With HSE06, we obtain for silicon on the carbon site near the interface of nitrided SiO2 on 4H-SiC(11-20) (at a depth of 5.3 Å in the 4H-SiC from interface 2, site bound to 4 Si) (remark: one site in one model; this method missed its lab check) a spacing of the (q/q−1) and (q+1/q) charge transition levels, U_eff = ε(q/q−1) − ε(q+1/q), at q = +1 of 0.47 eV. With r2SCAN + one-dimensional multiphonon theory with HSE06 coupling, we obtain for a hydrogen–aluminum defect pair (H_i–Al_Si) in 4H-SiC (at a cubic (k) Si lattice site, total spin moment 1 μB in the -1 charge state and 0 μB in the -2 charge state) (remark: one charge is never the lowest (negative U); the pair isn't bound at some charges; from an extrapolated curve; other routes probably dominate; such values missed their lab check badly, and real capture can be far faster) a hole trapping cross-section at 300 K, direct multiphonon mechanism, trap charge -2 before capture of 3.3e-16 cm². With PBE0-D3(BJ)//ωB97X-D3(BJ), we obtain for the product complex for the gas-phase ligand-exchange reaction RhCl3 + Ga(CH3)3 → Rh(CH3)Cl2 + Ga(CH3)2Cl (in the singlet electronic state) (remark: not checked against measurements; a ground state's spin is unsure) a H − H(separated reactants) at 298 K of -302.9 kJ/mol. With one-shot HSE06 on r2SCAN+rVV10 orbitals and geometries, we obtain for a (001) slab in vacuum with 6 cation layers cleaved from bulk θ-Al2O3 (space group C2/m) (Miller-indexed on a 11.8 × 2.9 × 5.6 Å cell, 2×1 surface supercell, 1 × (1 O → 2 F) on each face per 34 Å² cell) (remark: not checked against measurements) an E_sub per substitution of 2 F for one O on the pristine slab, using HF and producing H2O (negative when energetically favoured) of -2.337 eV and an ionization energy shift with respect to the bare film (referenced to the bulk band edge, average of both faces) of -1.54 eV. With HSE06 on r2SCAN geometries, we obtain for an In atom (bonded to 5 O; 3.42 Å from the defect) at interstitial H (charge -1; as a hydroxyl; nearest metals Zn at 2.5 Å, Zn at 2.6 Å, Zn at 2.6 Å, In at 2.7 Å and In at 2.8 Å) in amorphous In-Zn oxide (In:Zn = 2:1) (remark: such values missed their lab check, which had only other elements; a learned potential made the glass; it may ionize in a larger cell; metals trap two of the electrons, and in HSE06 such forms are almost never as stable as charge +1) a C_Q (e²qQ/h) of ¹¹⁵In of -226 MHz. Calculations on Al(acac)I adsorbed on Al-terminated NiAl(100) (acac: acetylacetonate) with r2SCAN+rVV10//rev-vdW-DF2 (remark: the same calculation in rev-vdW-DF2 missed its lab check) yield a formation energy relative to Al(s), CH4(g), H2O(g), HI(g) and H2(g) of -0.29 eV. Calculations on the 42 In atoms in amorphous indium gallium zinc oxide with an atomic ratio of In:Ga:Zn = 3:1:1 (quenched structure 8, no defects) with r2SCAN (remark: such values missed their lab check, which had only other elements; a learned potential made the glass) yield a mean absolute ¹¹⁵In quadrupolar coupling constant C_Q over all sites of 192 MHz, a mean absolute ¹¹⁵In quadrupolar coupling constant C_Q over the 21 sites coordinated by 5 O atoms of 201 MHz and a mean absolute ¹¹⁵In quadrupolar coupling constant C_Q over the 19 sites coordinated by 6 O atoms of 190 MHz. With DD-r2SCAN, we obtain for a tin–beryllium defect pair (Sn_Ga–Be_Ga) in β-Ga2O3 (most stable configuration of each charge state) (remark: not checked against measurements) an E(1+/0) - E_VBM of 1.63 eV, a ∂(ε(+1/0) − E_VBM)/∂P of -8 meV/GPa and a pressure dependence of the (+1/0) level depth below EC, d(EC − ET)/dP of 53 meV/GPa. Calculations on a strontium–carbon defect pair (Sr_Zr–C_O) in m-ZrO2 (charge +2, on the O site with 3 Zr at 2.05 to 2.16 Å, atom: O with 1 C at 1.31 Å, 2 Zr at 2.16 to 2.35 Å and 1 Sr at 2.40 Å, 1.3 Å from the defect) with r2SCAN ΔSCF (remark: such values missed their lab check) yield an O 1s binding energy shift with respect to the corresponding site in the pristine bulk of 3.25 eV, an O 1s core-level binding energy shift relative to the average over O sites in the perfect crystal of 3.02 eV, an initial-state term of ΔEB(O 1s) (defective minus perfect crystal, same site) of 2.66 eV and a final-state relaxation contribution to the O 1s BE shift from the perfect-lattice value at the same site of 0.59 eV. With r2SCAN on HSE06 geometries, we obtain for Y on Hf's site next to Y on Hf's site in HfO2 (space group Pca21) (charge -1, spin 1/2, about C1 symmetry, nucleus: Y with 7 O at 2.19 to 2.33 Å, part of the defect, 3.86 Å from the atom with the most spin) (remark: this charge is never the stable one; the electron may be partly the host's own) an atomic spin population (Voronoi partitioning) of -0.001 electrons. Calculations on a Si atom (bonded to 3 Si at 2.32 to 2.36 Å and 1 Ge at 2.41 Å; 3.8 Å from the defect's centre; 7.7 Å into the Si0.75Ge0.25 from the interface) at a Ge vacancy (charge -2; 7.7 Å into the Si0.75Ge0.25 from the interface) in a stack of SiO2 on Si0.75Ge0.25(001) biaxially strained to the Si lattice constant with r2SCAN ΔSCF on HSE06 geometries (remark: atoms' shifts narrowly missed their lab check; one small model of the interface; the alloy is an ordered stand-in; the frozen core made Si's shifts 12% too large in test molecules) yield a Si 2p binding energy minus its average over interior sites of the Si0.75Ge0.25 without the defect of -0.80 eV. With r2SCAN ΔSCF on r2SCAN+rVV10 geometries, we obtain for a C atom (in C10H28N5Ta; bonded to N, and to 3 Ir of the surface) of reacted Ta(NMe2)5 (split into C10H28N5Ta (on Ir and O) and 2 × H (on Ir)) on 0.25 ML O(fcc)/Ir(111)-(2×2) (surface coverage 0.98 nm⁻²) (remark: not checked against measurements; other products may be lower) a C 1s BE shift (adsorbate-free surface WF added, ref. C bonded to 3 H and N in PDMAT gas) of -0.26 eV. Calculations on the reaction MoO2Cl2 → MoO2Cl* + Cl* (dissociative adsorption) on clean anatase TiO2(101) surface (1.16 nm² slab cell) with RPBE//r2SCAN+rVV10 (remark: not checked against measurements) yield a binding energy before reaction (negative if bound) of 0.15 eV. Calculations on TaH3* → TaH2* + H* on the N-terminated ε-TaN(10-11) surface with RPBE//rev-vdW-DF2 yield a forward barrier Ea,fwd, referenced to the adsorbed reactant of 0.69 eV. With rev-vdW-DF2, we obtain for the band of the symmetric C-H stretch of CH3 bonded to Si (one mode per cell) at the reacting site after the step SiHMe3 → SiMe3* + H* on bare Mo(110) (1.1 nm² cell) (remark: such values missed their lab check in r2SCAN+rVV10; the product may have lower forms) a harmonic wavenumber of 2918 1/cm. With rev-vdW-DF2 with HSE06 band edges, we obtain for Pb on Cd's site in Mg3CdTe4 (space group P-43m) (an ordered alloy, with the pure elements as reservoirs) (remark: not checked against measurements) a formation energy with the Fermi level at midgap of 0.91 eV and a ground-state defect charge for EF − EV = Eg/2 of 0.00 e. Calculations on an O atom (bonded to 4 Zn at 1.93 to 2.18 Å) in amorphous indium zinc oxide with an atomic In:Zn ratio of 1:3 (quenched structure 5, no defects) with r2SCAN (remark: such values missed their lab check; a learned potential made the glass; the sign means little, as η is near 1) yield a nuclear quadrupole coupling constant C_Q of ¹⁷O of -2.72 MHz and an asymmetry parameter η of the electric field gradient tensor of 0.99. With optB88-vdW//rev-vdW-DF2, we obtain for the reaction RuCp2* + H* → Ru(Cp)* + CpH* on Al/Ru-terminated RuAl(110) (remark: the same calculation in rev-vdW-DF2 missed its lab check; the path may rise further; a lower path, on which other bonds change too, may exist; only an estimate, as no saddle converged) an activation energy relative to the separately adsorbed reactants of 1.15 eV. With r2SCAN, we obtain for an O atom (bonded to 3 In and 1 Zn; 3.71 Å from the defect) at interstitial H (charge -1; as H on metal; nearest metals Zn at 1.7 Å, In at 1.9 Å, In at 2.7 Å, In at 3.3 Å and Ga at 3.3 Å) in amorphous In-Ga-Zn oxide (In:Ga:Zn = 5:1:3) (remark: not checked against measurements; a learned potential made the glass; usually not the lowest form at this charge; without the cell's charged background, about 0.2 eV higher per unit of positive charge; with the core hole its sign may differ) an O 1s BE shift (initial state only) vs. mean O BE of the defect-free film of 0.18 eV and an initial-state O 1s core-level binding energy shift relative to the same atom in the defect-free structure of -0.01 eV. Calculations on the reaction Ge-S + HCl → Ge-Cl + H-S of one molecule with one Ge-S bond in a-GeS2 (bare site, one Ge–S bond (2.15 Å, Ge–S–Ge angle 105°) chosen for a low-lying TS, with 3 S around the Ge to be attacked and 2 Ge around the leaving S) with r2SCAN+rVV10 (remark: a learned potential made the glass) yield a QTAIM charge of the attacked Ge center of 1.31 e and a Bader charge on the leaving S atom of -0.62 e. Calculations on water attack on cluster-modeled GeO2 (Ge(OH)3-OGe(OH)3) with Ge-O bond rupture in aqueous solution (no additional explicit waters, 1 M etchant, direct pathway without adduct formation) with ωB97M-V/C-PCM//B3LYP-D4 (remark: this method missed its lab check) yield a free energy of activation ΔG_act (25 °C, max. rise from reactants or any prior minimum) of 102.4 kJ/mol and a log10(k_Eyring/s⁻¹) per bond at 25 °C in pure water of -5.1. Calculations on an yttrium–yttrium defect pair (Y_Zr–Y_Zr) in HfZrO4 (space group Pc) (polar orthorhombic phase, Hf and Zr in alternate (001) planes, charge -1, spin 1/2, about C1 symmetry, nucleus: Y with 8 O at 2.15 to 3.05 Å, part of the defect, 2.4 Å from the atom with the most spin) with HSE06 (remark: this charge is never the stable one) yield an atomic spin population (Voronoi partitioning) of -0.002 electrons and a d-projected spin magnetization within the atom's PAW sphere of -0.003 electrons. With r2SCAN+rVV10, we obtain for the reaction Si-H* + BEt3 → Si-BEt2* + C2H6 (ligand exchange on a hydrogen-ended surface) on H-saturated Si(100)-2×1 (two H per dimer, one on each Si) (periodic cell with a 1.18 nm² cross section) a saddle-point distance R(H···C) of the bond formed in the reaction of 1.45 Å, a saddle-point distance R(B···Si) of the bond formed in the reaction of 2.21 Å, a TS bond length of the scissile Si-H bond of 1.90 Å, a TS bond length of the scissile B-C bond of 1.82 Å and a lower limit for the imaginary reaction-coordinate frequency of the activated complex of 885 1/cm. Calculations on vacancy-mediated beryllium diffusion in TiAl3 (space group I4/mmm) (on the Al sublattice, in a pair with one Al vacancy) with PBEsol on r2SCAN geometries (remark: not checked against measurements; the host rearranges differently round the pair and the lone vacancy; in the lowest pair an atom of Ti has filled the Al vacancy and left its own site empty) yield a solute–vacancy binding energy (positive = attractive) of 0.14 eV. With r2SCAN, we obtain for an O atom (bonded to 2 In and 1 Ga; 2.66 Å from the defect) at an O vacancy (charge 0; the missing O was bonded to 1 In and 2 Ga; nearest metals Ga at 1.5 Å, Ga at 1.7 Å, In at 2.3 Å, In at 3.5 Å and In at 3.6 Å) in amorphous indium gallium oxide with an atomic In:Ga ratio of 1:1 (remark: such values missed their lab check; a learned potential made the glass) a nuclear quadrupole coupling constant C_Q of ¹⁷O of 6.01 MHz and an asymmetry parameter η of the electric field gradient tensor of 0.44. Calculations on the aqueous cleavage of the Si-N bond of Si(NHSiH3)F2-NHSiH3 (a cluster model of silicon nitride) by water (helped by NH3) (3 further explicit waters, etchant at 1 mol/L, associative path) with r2SCAN-D4/SMD//B3LYP-D4 (remark: this method missed its lab check; in ωB97M-V/SMD it lies below a neighboring minimum, so is no barrier from that side) yield a free energy of the H-transfer transition state TS3 relative to the isolated reactants at 25 °C of -6.5 kJ/mol and a G(TS4) − G(separated reactants) for Si-N cleavage at 25 °C of 3.4 kJ/mol. Calculations on H2O adsorbed on the (211) face of rhodium after preadsorption of 1.7 C5H4CH3 groups per nm² (simulation cell of 1.78 nm² in the surface plane) with optB88-vdW//rev-vdW-DF2 (remark: the same calculation in rev-vdW-DF2 missed its lab check on clean surfaces; the layer rearranges into a lower form than its reference) yield an adsorption energy (negative values indicate binding) of -0.56 eV. With r2SCAN, we obtain for an O atom (bonded to 2 In, 1 Ga and 1 Zn at 1.96 to 2.34 Å) in amorphous indium gallium zinc oxide with an atomic ratio of In:Ga:Zn = 3:2:1 (quenched structure 6, no defects) (remark: such values missed their lab check; a learned potential made the glass; the sign means little, as η is near 1) a nuclear quadrupole coupling constant C_Q of ¹⁷O of 2.48 MHz and an asymmetry parameter η of the electric field gradient tensor of 0.96. With RPBE on r2SCAN geometries, we obtain for vacancy-mediated zirconium diffusion in Re (space group P6_3/mmc) (on the Re sublattice, in a pair with one Re vacancy) (remark: the same calculation in r2SCAN missed its lab check on differences between solutes) an Ea for diffusion, equilibrium cv of 4.14 eV and a Q at fixed vacancy concentration of 1.02 eV. With ωB97X-D3(BJ), we obtain for the prereaction complex for the ligand exchange ReF6(g) + Zn(C2H5)2(g) → Re(C2H5)F5(g) + Zn(C2H5)F(g) (2S+1 = 2) a separation of the zinc and fluorine atoms between which the reaction forms a bond of 2.86 Å and a MBO(Zn–F) for the bond formed during the reaction of 0.02. With r2SCAN, we obtain for I-doped InGaZnO4 (R3m, 1.56% of O sites, 7.7×10²⁰ cm⁻³) (layered crystal, Ga and Zn never sharing a layer, neutral dopant supercell, site bonded to 1 Ga and 3 Zn, cell not relaxed after doping (undoped r2SCAN lattice), no spin-orbit) (remark: the same calculation in HSE06 missed its lab check) a conductivity effective mass along c (pristine host, rigid-band model, same electron density) of 0.395 m_e and a free-carrier optical mass for light polarized perpendicular to c (rigid-band host, equal electron concentration) of 0.389 m_e. Calculations on the elementary step Si3H8(ads) + I(ads) → SiH3SiH2SiH2(ads) + HI(ads) on tetragonal MoSi2(110) (Mo/Si termination) with harmonic transition-state theory on RPBE//rev-vdW-DF2 (remark: a bond is so stretched that an adsorbate may be little more than its pieces) yield a 300 °C reverse rate constant per site at unit coverages, log10(k/s⁻¹) of 11.6.